| Crystal | Symmetry | Theory | Bulk modulus [GPa] |
|---|---|---|---|
| Zn4Al | C2/m | GGA-PBEsol | 86 |
| Ag3AlGa2S6 | P31m | GGA-PBEsol | 86 |
| ordered K0.5Na0.5LiTiCrSe4 | C2/m | SevenNet-0 (machine-learned potential) | 46 |
| HgMoNiIr | I4/mmm | r²SCAN | 195 |
| VMo3Ga2C2 | P3m1 | GGA-PBEsol | 198 |
| Au3Ag6In2 | C2/m | GGA-PBEsol | 122 |
| VPt7 | I4/mmm | MEAM (force field) | 285 |
| SrAgCu2 | R3m | PET-MAD-S 1.6 (machine-learned potential) | 52 |
| Ba6Sr8Ca | R-3 | PET-OMAD-S (machine-learned potential) | 10 |
| Fr2GeP2 | Ibam | HSEsol | 20 |
| ScTiNi2 | P4/mmm | GGA-PBEsol | 137 |
| MgBeSi2As3P | P1 | GGA-PBEsol | 75 |